DFT results

Crystal	Symmetry	System	Functional	Remark	Formation energy [eV]
Mg5Ag4Zn	P4/mmm	neutral Zn vacancy, 40-atom cell, from the pure elements	r²SCAN	doubtful	0.5